Calculated properties

Formula & Case & Functional & Remark & Result \\
\hline
amorphous In-Ga-Zn-O (In:Ga:Zn = 1:1:4) & O atom (bonded to 2 In and 2 Zn; 2.69 Å from the defect) at interstitial H (charge -1; as H on metal; nearest metals Zn at 1.7 Å, In at 2.0 Å, Zn at 2.8 Å, In at 3.3 Å and Zn at 3.4 Å) & r2SCAN meta-GGA & not checked against measurements; a learned potential made the glass; usually not the lowest form at this charge; without the cell's charged background, about 0.2 eV higher per unit of positive charge; with the core hole its sign may differ & initial-state contribution to the O 1s binding energy shift from the average over O atoms in the defect-free film 0.56 eV; initial-state chemical shift of the O 1s XPS binding energy from the same atom's defect-free value -0.24 eV \\
amorphous Ga-Zn oxide (Ga:Zn = 5:1) & O atom (bonded to 3 Ga; 2.80 Å from the defect) at an O vacancy with one H 2.1 Å away (charge -1; as H on metal; the missing O was bonded to 3 Ga; the metals nearest to the vacant site are Ga at 1.5 Å, Ga at 1.7 Å, Ga at 2.5 Å, Ga at 3.5 Å and Zn at 3.5 Å) & r2SCAN meta-GGA & not checked against measurements; a learned potential made the glass; metals trap two of the electrons; without the cell's charged background, about 0.2 eV higher per unit of positive charge; with the core hole its sign may differ & initial-state contribution to the O 1s binding energy shift from the average over O atoms in the defect-free film -0.10 eV; initial-state chemical shift of the O 1s XPS binding energy from the same atom's defect-free value 0.02 eV \\
amorphous In-Ga-Zn-O (In:Ga:Zn = 1:2:1) & O atom (bonded to 2 In and 1 Ga; 2.58 Å from the defect) at interstitial H (charge +1; as a hydroxyl; nearest metals Ga at 2.4 Å, Ga at 2.5 Å, In at 2.6 Å, Ga at 2.7 Å and In at 3.0 Å) & r2SCAN meta-GGA & not checked against measurements; a learned potential made the glass; without the cell's charged background, about 0.2 eV higher per unit of positive charge; with the core hole its sign may differ & initial-state contribution to the O 1s binding energy shift from the average over O atoms in the defect-free film 0.32 eV; initial-state chemical shift of the O 1s XPS binding energy from the same atom's defect-free value 0.13 eV \\
amorphous Ga-Zn-O with Ga:Zn = 1:1 & O atom (bonded to 2 Ga and 1 Zn; 2.96 Å from the defect) at an O vacancy (charge 0; the missing O was bonded to 1 Ga and 3 Zn; nearest metals Zn at 1.6 Å, Ga at 1.6 Å, Zn at 1.8 Å, Ga at 3.0 Å and Zn at 3.0 Å) & r2SCAN meta-GGA & not checked against measurements; a learned potential made the glass; with the core hole its sign may differ & initial-state contribution to the O 1s binding energy shift from the average over O atoms in the defect-free film -0.23 eV; initial-state chemical shift of the O 1s XPS binding energy from the same atom's defect-free value -0.04 eV \\
amorphous In-Ga-Zn-O (In:Ga:Zn = 2:3:1) & O atom (neighbours Ga at 1.81 Å (which has 4 O), Ga at 1.97 Å (6 O), In at 2.16 Å (6 O)), pristine, quenched model 4 & r2SCAN meta-GGA & not checked against measurements; a learned potential made the glass & initial-state contribution to the O 1s binding energy shift from the average over O atoms in the defect-free film -0.53 eV \\
amorphous In-Ga-Zn-O (In:Ga:Zn = 4:1:1) & O atom (neighbours In at 2.14 Å (which has 5 O), In at 2.20 Å (6 O), In at 2.26 Å (6 O), In at 2.27 Å (5 O); 3.6 Å from the defect) at an O vacancy (charge +2; the missing O was bonded to 3 In; nearest metals In at 2.3 Å, In at 2.4 Å, In at 2.8 Å, In at 3.6 Å and In at 3.6 Å) & r2SCAN meta-GGA & not checked against measurements; a learned potential made the glass; includes a lasting rearrangement of the glass; without the cell's charged background, about 0.2 eV higher per unit of positive charge; with the core hole its sign may differ & initial-state contribution to the O 1s binding energy shift from the average over O atoms in the defect-free film 0.36 eV; initial-state chemical shift of the O 1s XPS binding energy from the same atom's defect-free value 0.61 eV \\
amorphous Ga-Zn-O with Ga:Zn = 1:2 & O atom (bonded to 1 Ga and 3 Zn; to 1 Ga and 2 Zn without the defect; 3.58 Å from the defect) at interstitial H (charge -1; as a hydroxyl; nearest metals Ga at 2.4 Å, Zn at 2.5 Å, Zn at 2.5 Å, Zn at 2.7 Å and Zn at 2.7 Å) & r2SCAN meta-GGA & not checked against measurements; a learned potential made the glass; metals trap two of the electrons, and in HSE06 such forms are almost never as stable as charge +1; includes a lasting rearrangement of the glass; without the cell's charged background, about 0.2 eV higher per unit of positive charge; with the core hole its sign may differ & initial-state contribution to the O 1s binding energy shift from the average over O atoms in the defect-free film 0.22 eV; initial-state chemical shift of the O 1s XPS binding energy from the same atom's defect-free value -0.07 eV \\
amorphous In-Ga oxide (In:Ga = 1:5) & O atom (bonded to 1 In and 2 Ga; 3.28 Å from the defect) at an O vacancy with two H 4.2 and 7.2 Å away (charge +2; as one H on metal and a hydroxyl; the missing O was bonded to 3 Ga; the metals nearest to the vacant site are Ga at 1.9 Å, Ga at 2.2 Å, Ga at 2.3 Å, Ga at 3.0 Å and Ga at 3.0 Å) & r2SCAN meta-GGA & not checked against measurements; a learned potential made the glass; without the cell's charged background, about 0.2 eV higher per unit of positive charge; with the core hole its sign may differ & initial-state contribution to the O 1s binding energy shift from the average over O atoms in the defect-free film -0.56 eV; initial-state chemical shift of the O 1s XPS binding energy from the same atom's defect-free value -0.09 eV \\
amorphous In-Ga-Zn-O (In:Ga:Zn = 3:1:1) & O atom (bonded to 3 In; 2.64 Å from the defect) at interstitial H (charge -1; as a hydroxyl; nearest metals In at 2.6 Å, Zn at 2.8 Å, In at 2.8 Å, In at 2.9 Å and In at 3.0 Å) & r2SCAN meta-GGA & not checked against measurements; a learned potential made the glass; it may ionize in a larger cell; metals trap two of the electrons, and in HSE06 such forms are almost never as stable as charge +1; includes a lasting rearrangement of the glass; without the cell's charged background, about 0.2 eV higher per unit of positive charge; with the core hole its sign may differ & initial-state contribution to the O 1s binding energy shift from the average over O atoms in the defect-free film -0.33 eV; initial-state chemical shift of the O 1s XPS binding energy from the same atom's defect-free value -0.16 eV \\
amorphous In-Ga-O with In:Ga = 2:1 & O atom (bonded to 1 In and 2 Ga; to 2 In and 2 Ga without the defect; 2.64 Å from the defect) at an O vacancy holding two H (charge +2; as one H on metal and a hydroxyl; the missing O was bonded to 1 In and 2 Ga; nearest metals Ga at 1.8 Å, Ga at 2.0 Å, In at 2.6 Å, In at 3.3 Å and In at 3.3 Å) & r2SCAN meta-GGA & not checked against measurements; a learned potential made the glass; includes a lasting rearrangement of the glass; without the cell's charged background, about 0.2 eV higher per unit of positive charge; with the core hole its sign may differ & initial-state contribution to the O 1s binding energy shift from the average over O atoms in the defect-free film 0.27 eV; initial-state chemical shift of the O 1s XPS binding energy from the same atom's defect-free value 0.00 eV \\
amorphous In-Ga-Zn-O (In:Ga:Zn = 2:1:3) & O atom (bonded to 2 In and 2 Zn; to 1 In and 2 Zn without the defect; 2.96 Å from the defect) at an O vacancy holding one H (charge -1; as H on metal; the missing O was bonded to 1 In and 3 Zn; nearest metals In at 1.6 Å, Zn at 2.0 Å, Zn at 2.0 Å, Zn at 2.2 Å and Zn at 3.1 Å) & r2SCAN meta-GGA & not checked against measurements; a learned potential made the glass; it may ionize in a larger cell; metals trap two of the electrons, and in HSE06 such forms are almost never as stable as charge +1; without the cell's charged background, about 0.2 eV higher per unit of positive charge; with the core hole its sign may differ & initial-state contribution to the O 1s binding energy shift from the average over O atoms in the defect-free film -0.18 eV; initial-state chemical shift of the O 1s XPS binding energy from the same atom's defect-free value 0.06 eV \\
amorphous In-Ga-Zn-O (In:Ga:Zn = 3:2:1) & O atom (bonded to 3 In and 1 Ga; to 2 In and 1 Ga without the defect; 2.60 Å from the defect) at an O vacancy holding one H (charge -1; as H on metal; the missing O was bonded to 2 In and 1 Ga; nearest metals Ga at 1.7 Å, In at 1.8 Å, In at 2.2 Å, Ga at 3.1 Å and Ga at 3.4 Å) & r2SCAN meta-GGA & not checked against measurements; a learned potential made the glass; it may ionize in a larger cell; metals trap two of the electrons, and in HSE06 such forms are almost never as stable as charge +1; without the cell's charged background, about 0.2 eV higher per unit of positive charge; with the core hole its sign may differ & initial-state contribution to the O 1s binding energy shift from the average over O atoms in the defect-free film -0.27 eV; initial-state chemical shift of the O 1s XPS binding energy from the same atom's defect-free value -0.12 eV \\